formula; system; functional; remark; result
polar o-phase (Pca21) HfO2 (100) film with 4 layers of metal ions and vacuum on both sides; polar c axis, optimized in-plane lattice constants, as-cut surface areas used, unpassivated; PBEsol on r2SCAN+rVV10 geometries; "not checked against measurements; the film left that phase as it relaxed, and what it became depends on the search"; "surface excess energy per unit area relative to the parent crystal, averaged over both sides 1.081 J m-2; E − E(bulk monoclinic P21/c) 486.2 meV per cation; magnitude of the vacuum potential step across the slab 0.00 eV"
polar o-phase (Pca21) ZrO2 (111) film with 5 layers of metal ions and vacuum on both sides; P ∥ c, 3 H2O(ads) per face, 46 Å² cell; r2SCAN+rVV10; "not checked against measurements; includes the effect of the field from its faces' net charge"; "surface excess energy per unit area relative to the parent crystal and gaseous H2O at 0 K, averaged over both sides 0.123 J m-2; energy above the monoclinic bulk (space group P21/c), with H2O referenced to the free molecule at 0 K 69.9 meV per cation"
polar o-phase (Pca21) Hf0.5Zr0.5O2 (001) film with 6 layers of metal ions and vacuum on both sides; polar axis c, Hf and Zr in alternate planes, at -1.5% biaxial strain, bare, faces named by its polarization as cut; PBEsol on r2SCAN+rVV10 geometries; "not checked against measurements; the film left that phase as it relaxed, and what it became depends on the search"; "surface excess energy per unit area, averaged over both sides and referenced to the equally strained crystal 1.378 J m-2; energy relative to the unstrained bulk monoclinic (P21/c) phase 442.7 meV per cation; vacuum level difference between the polar faces (positive minus negative) 0.00 eV"